{"formula": "a C dangling bond (backed by three Si) near the interface of SiO2 on the polar faces of 4H-SiC (model 2)", "case": "0.8 Å into the 4H-SiC from interface 2, the C face, (000-1), of 4H-SiC against SiO2, total charge 0, reaction: C• + H2 → C-H + H", "xc": "HISS", "remark": "one path at one site in one model; the same calculation in HSE06 missed its lab check", "reverse barrier [eV]": 0.24}
{"formula": "OH-terminated SiO₂(101) (α-cristobalite, single silanols, 4.9 OH nm⁻²)", "case": "etch step (*O)SiF3 + H2O(g) + H2O(g) → *OH + H2O(g) + SiF3(OH)(g) (H2O breaking the last Si-O back bond, with a second H2O as the proton's relay; once the site has reacted with 2 HF), cell area 1.63 nm²", "xc": "RPBE//r²SCAN+rVV10", "remark": "r2SCAN+rVV10 missed its lab check on barriers; a higher saddle may lie on the way; the saddle covers only a later part of the step; the saddle covers only part of the step", "reverse barrier (from the adsorbed products) [eV]": 1.28}